Simulation summary

compound & system & functional & remark & thermochemical onset at 0 K [eV] \\
\hline
dissociative electron attachment to gas-phase BiBr$_3$ yielding Br⁻ and BiBr$_2$ & - & B2GP-PLYP-D3(BJ)//ωB97X-D3(BJ) & not checked against measurements & -0.68 \\
gas-phase dissociative ionization e⁻ + B(NHMe)3 → B(NHMe)2 + NHMe⁺ (rearranged) + 2 e⁻ & - & B2GP-PLYP-D3(BJ)//ωB97X-D3(BJ) & not checked against measurements & 10.96 \\
electron-impact polar dissociation of NH gas to H⁻ + N⁺ & - & ωB97M-V//ωB97X-D3(BJ) & not checked against measurements & 17.22 \\
dissociative electron attachment to gas-phase SbHBr$_2$ yielding H⁻ and SbBr$_2$ & - & ωB97M-V//ωB97X-D3(BJ) & not checked against measurements & 1.78 \\
the gas-phase dissociative electron attachment e⁻ + MoCp(NO) → MoCp + NO⁻ & - & PBE0-D3(BJ)//ωB97X-D3(BJ) & not checked against measurements; a ground state's spin is unsure & 3.30 \\
EI fragmentation Co(CO)(NO)(N2) + e⁻ → [CO]⁺ + Co(NO)(N2) + 2e⁻ (gas phase) & - & r2SCAN-D4//ωB97X-D3(BJ) & not checked against measurements & 15.74 \\
gas-phase ion-pair formation e⁻ + Si(nBu)F3 → Si(nBu)F2⁺ + F⁻ + e⁻ & - & B2GP-PLYP-D3(BJ)//ωB97X-D3(BJ) & not checked against measurements & 10.62 \\
gas-phase electron-impact dissociative ionization VS + e⁻ → S⁺ + V + 2e⁻ & - & ωB97M-V//ωB97X-D3(BJ) & not checked against measurements; a ground state's spin is unsure & 14.49 \\
the gas-phase ion-pair formation e⁻ + MnCl(CO) → MnCl⁻ + CO⁺ + e⁻ & - & B2GP-PLYP-D3(BJ)//ωB97X-D3(BJ) & not checked against measurements; spin-contaminated & 12.96 \\
the gas-phase dissociative ionization e⁻ + C2F5CH=CH2 → CF3CF2CHCH⁺ (rearranged) + H + 2 e⁻ & parent molecule: 3,3,4,4,4-pentafluoro-1-butene & ωB97M-V//ωB97X-D3(BJ) & - & 13.11 \\
CF$_3$⁻ + Al(CF$_3$)$_2$ fragmentation channel in DEA to gaseous Al(CF$_3$)$_3$ & - & r2SCAN-D4//ωB97X-D3(BJ) & not checked against measurements & 1.39 \\
the gas-phase ion-pair formation e⁻ + AlHBr2 → AlHBr⁺ + Br⁻ + e⁻ & - & ωB97M-V//ωB97X-D3(BJ) & not checked against measurements & 8.29 \\